| compound | space group | method | result |
|---|---|---|---|
| Ba2 Co1 La2 O12 Te2 | R-3, No. 148 | r2SCAN+U and HSE06 | strongest infrared line 369 cm-1; strongest infrared line's intensity 4017 km/mol; total infrared intensity 13321 km/mol; highest polar longitudinal frequency 725 cm-1 |
| I1 Nb1 O2 | Pnma, No. 62 | r2SCAN+rVV10 and r2SCAN | strongest infrared line 627 cm-1; strongest infrared line's intensity 2706 km/mol; total infrared intensity 5527 km/mol; highest polar longitudinal frequency 849 cm-1 |
| 3R-tantalum carbosulfide | - | r2SCAN+rVV10 | volume 16 Å³/atom |
| Cu2 Ge1 S2 Se2 Zn1 | Pmn2_1, No. 31 | r²SCAN | non-polar reference's energy above the crystal 225 meV/atom |